With HSE06+SOC, we obtain for In4SeS3 [Pmn2_1] a Seebeck coefficient S of the undoped material at 900 K of -554 μV/K. Calculations on Cu2WO4 [P-1] with r²SCAN+SOC (remark: The undoped crystal's own electrons and holes change the coefficient by 10 μV/K or more up to 10¹⁹ per cm³ at 900 K, and the second set's often at heavier doping and lower temperature too. Those values, of which some even have their sign reversed, hang on the gap, and on giving electrons and holes the same relaxation time. r2SCAN usually makes a gap too narrow. HSE06 gives these bands a gap of 2.29 eV; The holes are so heavy that they may hop rather than move in bands, which the calculation assumes) yield a Seebeck coefficient along the maximum-conductivity direction at zero doping and T = 600 K of -800 μV/K, a Seebeck coefficient along the maximum-conductivity direction at zero doping and T = 900 K of -612 μV/K, an intrinsic Seebeck coefficient along the second most conductive axis at 600 K of -423 μV/K, an intrinsic Seebeck coefficient along the second most conductive axis at 900 K of -252 μV/K, a Seebeck coefficient S of the undoped material at 600 K along the principal axis of lowest conductivity of -115 μV/K and a Seebeck coefficient S of the undoped material at 900 K along the principal axis of lowest conductivity of -134 μV/K. Calculations on MgGeP2 [I-42d] with r2SCAN yield an rms vibrational amplitude of magnesium in the c direction at 298 K of 0.116 Å, a Mg RMS displacement ⊥ c at 298 K of 0.103 Å, an rms vibrational amplitude of germanium in the c direction at 298 K of 0.085 Å, a Ge RMS displacement ⊥ c at 298 K of 0.087 Å, an rms vibrational amplitude of phosphorus in the c direction at 298 K of 0.096 Å and a P RMS displacement ⊥ c at 298 K of 0.089 Å. Calculations on AgBi2Se3Cl [P2_1/m] with r²SCAN+rVV10 yield a vibrational Helmholtz free energy at 50 K of 18 meV atom⁻¹, a vibrational Helmholtz free energy at 100 K of 10 meV atom⁻¹, a vibrational Helmholtz free energy at 200 K of -20 meV atom⁻¹, a vibrational Helmholtz free energy at 298 K of -62 meV atom⁻¹, a vibrational Helmholtz free energy at 600 K of -235 meV atom⁻¹ and a vibrational Helmholtz free energy at 1000 K of -523 meV atom⁻¹. With r²SCAN+SOC, we obtain for electrons in Cu2O [P21/m] (remark: The undoped crystal's own electrons and holes change the coefficient by 10 μV/K or more up to 10¹⁹ per cm³ at 300 K, up to 10¹⁹ at 600 K and up to 10²⁰ at 900 K, and the second set's often at heavier doping and lower temperature too. Those values, of which some even have their sign reversed, hang on the overlap, and on giving electrons and holes the same relaxation time. r2SCAN can close a real gap. HSE06 gives these bands a gap of 0.35 eV) a S (600 K, doping 1e+18 cm⁻³) of -7 μV/K, a S (600 K, doping 1e+19 cm⁻³) of -10 μV/K, a S (600 K, doping 1e+20 cm⁻³) of -33 μV/K and a S (600 K, doping 1e+21 cm⁻³) of -59 μV/K. With r²SCAN+SOC, we obtain for conduction electrons in calcium zirconium oxide Ca2Zr7O16 [R-3] a S (600 K, doping 1e+18 cm⁻³) of -766 μV/K, a S (600 K, doping 1e+19 cm⁻³) of -568 μV/K, a S (600 K, doping 1e+20 cm⁻³) of -369 μV/K and a S (600 K, doping 1e+21 cm⁻³) of -166 μV/K. With r²SCAN+rVV10, we obtain for Mg4TeSe3 [R3m] an rms vibrational amplitude of magnesium along a single axis at T = 298 K of 0.130 Å, an rms vibrational amplitude of tellurium along a single axis at T = 298 K of 0.128 Å and an rms vibrational amplitude of selenium along a single axis at T = 298 K of 0.118 Å. With r2SCAN, we obtain for the barium lanthanum tantalum nitride BaLa2Ta2N6 [I4/mmm] a vibrational Helmholtz free energy at 50 K of 56 meV atom⁻¹, a vibrational Helmholtz free energy at 100 K of 53 meV atom⁻¹, a vibrational Helmholtz free energy at 200 K of 39 meV atom⁻¹, a vibrational Helmholtz free energy at 298 K of 17 meV atom⁻¹, a vibrational Helmholtz free energy at 600 K of -89 meV atom⁻¹ and a vibrational Helmholtz free energy at 1000 K of -286 meV atom⁻¹. Calculations on BaLa2(Te3O8)(TeO3)2 [C2/c] with r2SCAN yield a ν of the strongest IR band of 652 cm⁻¹, an integrated molar absorption coefficient of the strongest IR band of 2046 km/mol, a sum of IR intensities of 16171 km/mol and a largest ωLO among the polar modes of 815 cm⁻¹. Calculations on free holes in β-LiAl with HSE06+SOC yield a S (300 K, doping 1e+18 cm⁻³) of -15 μV/K, a S (300 K, doping 1e+19 cm⁻³) of -15 μV/K, a S (300 K, doping 1e+20 cm⁻³) of -12 μV/K and a S (300 K, doping 1e+21 cm⁻³) of 18 μV/K. With r2SCAN, we obtain for rhombohedral PrZnPO (remark: 4f levels left out) an energy above the convex hull of 0.0 meV atom⁻¹ and a density of 5.80 g/cm³. With r²SCAN+rVV10, we obtain for the silver telluride AgTe3 [Im-3m] a highest lattice vibrational frequency of 135 cm⁻¹, a mean vibrational frequency of 85 cm⁻¹, a Debye temperature ΘD based on the mean phonon frequency ⟨ω⟩ of 164 K, a width of the widest forbidden frequency range between phonon bands of 0 cm⁻¹, a ZPVE of 15.9 meV atom⁻¹ and a mass-specific isochoric heat capacity at 298 K of 0.200 kJ/(kg K).